ordered Ta0.375Nb0.625N in No. 187 by LDA => DOS within ~0.4 eV of EF 0.208 states/eV per atom
In3AlP2As2 in No. 38, point defect Sn_In (site 2 of 2), substitution level 1/12 by PBEsol (remark: doubtful) => substitution energy 0.88 eV
Ta6WC7 in No. 2, neutral point defect H_i, vs. pure elements, 42 atoms/cell by r²SCAN => defect formation energy 1.97 eV
La3Pt2Zn4 in No. 12, neutral point defect V_Zn (next to 1 Pt and 2 Zn), supercell of 27 atoms by r²SCAN => DOS within ~0.4 eV of EF 0.703 states/eV per atom
MoNiAl10 in No. 148, point defect Li_Ni, substitution level 1/4 by HSE06 => substitution energy 0.35 eV
chalcopyrite CdSnAs2 in I-42d, O substituting for As, 25% O by HSE06 => calculated highest occupied to lowest unoccupied eigenvalue gap 0.000 eV
Ti2ZnN in No. 194, point defect C_N, substitution level 1/8 by r²SCAN => cell length a 3.009 Å, c lattice constant 13.36 Å, mean dopant-site bond length (CN = 6) 2.083 Å, ΔV_atom/V_atom 0.634 %
Nb2CSi in P63/mmc, (11-20) surface, 8.0 Å film by PET-OMAD-S (machine-learned potential) => surface formation energy 2.55 J/m²
(100) V2AgO6 surface in No. 2, 6.9 Å slab by r²SCAN (remark: doubtful) => valence band maximum below the vacuum level 6.88 eV
YCoRuGe2 in I-4m2 by PBEsol => DOS within ~0.2 eV of EF 0.437 states/eV per atom, GH 74.37 GPa, E_VRH 190.9 GPa, second-order elastic constant C11 231.2 GPa, second-order elastic constant C12 109.6 GPa, second-order elastic constant C13 101.3 GPa
Fe2SiGe7As3P5 in P1 by r²SCAN => V/N 17.9 Å^3/atom
Ca4Zn3Cu3Al2 in No. 6 by r²SCAN => DOS within ~0.4 eV of EF 0.434 states/eV per atom, GH 35.16 GPa, E_VRH 88.64 GPa, νH 0.261, vL (polycrystal) 4.968 km/s, transverse elastic wave velocity in the polycrystal 2.827 km/s
CdHgZn4S6 in No. 156, neutral point defect H_i, supercell of 36 atoms by sX-LDA => calculated largest gap near EF 1.116 eV, calculated highest occupied to lowest unoccupied eigenvalue gap 0.000 eV
BeHgS2 in No. 31 by HISS => calculated minimum direct band gap 2.542 eV
Ta4CN in No. 12 by PBEsol => elastic Debye temperature θD 428.0 K
Ir5Rh in No. 38, point defect Ag_Rh, substitution level 1/6 by r2SCAN+D3(BJ)-ATM => substitution energy 1.38 eV
TaW4S9Te in No. 160, neutral point defect F_i, supercell of 45 atoms by vdW-DF3-opt2 (remark: doubtful: the cells may differ in a second way, such as a distortion that only some of them made, so their differences needn't come from the stated change) => DOS within ~0.4 eV of EF 0.203 states/eV per atom
Y2Cu8AlGa3 in No. 115 by r²SCAN => calculated density 7.464 g/cc, average distance from each atom to its closest neighbor 2.499 Å, cell length a 6.372 Å, c lattice constant 5.054 Å, mean bond length at the Al site for 10-fold coordination 2.608 Å, mean bond length at the Ga site for 10-fold coordination 2.620 Å
Mn2ZnC in P63/mmc by r2SCAN+rVV10 => DOS within ~0.4 eV of EF 0.400 states/eV per atom, spin polarization ratio near the Fermi energy -35.05 %, largest local spin magnetic moment μ_spin 2.538 μ_B
(010) Ga3NAsSb surface in No. 44, 5.9 Å slab by MS-PBEl (remark: doubtful: the k-mesh, or the interpolation on it, may be too coarse) => DOS within ~0.2 eV of EF 0.165 states/eV per atom
chalcopyrite AgGaS2 in I-42d, Te substituting for Ag, 25% Te by SOGGA11 (remark: doubtful: the moment doesn't fit the electron count, so bands are partly filled on this k-mesh) => net magnetic moment of the simulation cell (spin only) 0.613 μ_B, largest local spin magnetic moment μ_spin 0.176 μ_B
LaTlI in P-3m1, sheet, 2 layers by HSE06+D3 => E_vac − E_CBM 3.53 eV
ZrCuGa in No. 187, point defect Hf_Zr (site 1 of 2), substitution level 1/12 by PBEsol => DOS within ~0.4 eV of EF 0.476 states/eV per atom
(001) Au2Ag8In surface in No. 12, 6.2 Å slab by PBEsol => DOS within ~0.2 eV of EF 0.349 states/eV per atom